Computed values

Q: What does PBEsol+D3(BJ) give for the (100) surface of BaHgAsF [P4/nmm] (8.9 Å film)?
A: The electron affinity is 2.42 eV.